DFT results

TlNi15AlSi7O32 in Cm
functional: B3LYP
remark: the magnetic order is undecided
highest magnetic moment on any atom: 1.69 μB
saturation magnetic polarisation Js: 0.04 T
min(E_non-FM) − EFM: -2 meV per magnetic atom